Calculated properties

crystal & space group & method & remark & net magnetic moment [μB/atom] \\
\hline
orthorhombic LiY2AlB8 & Amm2 & r²SCAN & - & 0.00 \\
orthorhombic Cs3Ag & Cmcm & r²SCAN & the magnetic order is undecided & 0.05 \\
hexagonal Hf3BeB5 & P-62m & PBEsol & - & 0.00 \\
monoclinic Hf2Ti2N3 & C2/m & r²SCAN & - & 0.00 \\